DFT results

Q: What does r2SCAN meta-GGA give for RuRhIn2 in Fm-3m?
A: The unscreened free-electron (Drude) plasma energy is 5.38 eV, the lowest plasmon frequency is 12.63 eV, the solar absorptance of an opaque sample is 46 %, the VLT (10 nm film) is 32 % and the mean imaginary dielectric constant ε₂ due to interband transitions at wavelengths of 800 to 2500 nm is 14.

Task: estimate the r2SCAN meta-GGA result for Pd5Cd in Cmmm.
Answer: unscreened free-electron (Drude) plasma energy 5.01 eV, minimum principal-axis bare plasma energy ħω_p,min 4.37 eV, −ε′/ε″ (633 nm) 0.69, solar absorptance of an opaque sample 30 %, VLT (10 nm film) 26 % and energy width ΔE of the hyperbolic window 0.00 eV

Q: What does r2SCAN meta-GGA give for YAuAl3 in Pnma?
A: The unscreened free-electron (Drude) plasma energy is 3.39 eV, the minimum principal-axis bare plasma energy ħω_p,min is 2.52 eV, the lowest plasmon frequency is 14.70 eV, the solar absorptance of an opaque sample is 41 %, the VLT (10 nm film) is 16 % and the energy width ΔE of the hyperbolic window is 0.00 eV.

Task: estimate the r2SCAN meta-GGA result for La2NiSn2 in C2/m.
Answer: unscreened free-electron (Drude) plasma energy 1.63 eV, minimum principal-axis bare plasma energy ħω_p,min 1.37 eV, lowest plasmon frequency 12.86 eV, solar absorptance of an opaque sample 52 %, VLT (10 nm film) 31 % and energy width ΔE of the hyperbolic window 0.00 eV

Task: estimate the r2SCAN meta-GGA result for SrSc4In5 in P4/mmm.
Answer: unscreened free-electron (Drude) plasma energy 3.06 eV, minimum principal-axis bare plasma energy ħω_p,min 1.84 eV, lowest plasmon frequency 12.16 eV, −ε′/ε″ (633 nm) 0.11, solar absorptance of an opaque sample 42 % and VLT (10 nm film) 24 %

Q: What does r2SCAN meta-GGA give for TmCuPb in P6_3mc?
A: The unscreened free-electron (Drude) plasma energy is 2.19 eV, the minimum principal-axis bare plasma energy ħω_p,min is 1.48 eV, the lowest plasmon frequency is 13.49 eV, the solar absorptance of an opaque sample is 49 %, the VLT (10 nm film) is 15 % and the energy width ΔE of the hyperbolic window is 0.00 eV.

Q: What does r2SCAN meta-GGA give for V2CrSi in Ama2?
A: The unscreened free-electron (Drude) plasma energy is 2.05 eV, the minimum principal-axis bare plasma energy ħω_p,min is 2.00 eV, the lowest plasmon frequency is 21.32 eV, the solar absorptance of an opaque sample is 37 %, the VLT (10 nm film) is 12 % and the energy width ΔE of the hyperbolic window is 0.00 eV.

Q: What does r2SCAN meta-GGA give for Ca3Ta3VN8 in R-3m?
A: The unscreened free-electron (Drude) plasma energy is 2.45 eV, the lowest plasmon frequency is 13.81 eV, the solar absorptance of an opaque sample is 71 %, the VLT (10 nm film) is 59 % and the mean imaginary dielectric constant ε₂ due to interband transitions at wavelengths of 800 to 2500 nm is 4.4.